Calculations on ZrRhAu2 [I-4m2] with r2SCAN yield a real part ε_1 of the complex permittivity for 633 nm light of 15 and an Im(ε) at 633 nm of 24. With r2SCAN, we obtain for Cu₂NiY [R3m, No. 160] a real part ε_1 of the complex permittivity for 633 nm light of -9.0 and an Im(ε) at 633 nm of 18.